Computed values

Within ωB97X-D3(BJ), the saddle point for the gas-phase RuCl4 + GeH4 → RuHCl3 + GeH3Cl ligand-exchange reaction (singlet path) (remark: spin-contaminated) is found to have a Ge-Cl distance (forming bond) of 2.86 Å and a Ge-Cl Mayer bond order (forming bond) of 0.16.
the gas-phase formation of GeCl3PH2 and HCl from GeCl4 and PH3 by protonolysis was studied in ωB97X-D3(BJ), where its Ge-Cl distance (reacting bond in the first reactant) equals 2.11 Å, its Ge-Cl Mayer bond order (reacting bond in the first reactant) equals 1.12, its Hirshfeld charge on the Ge in the first reactant equals 0.42 e, its H-P distance (reacting bond in the second reactant) equals 1.42 Å and its H-P Mayer bond order (reacting bond in the second reactant) equals 0.98.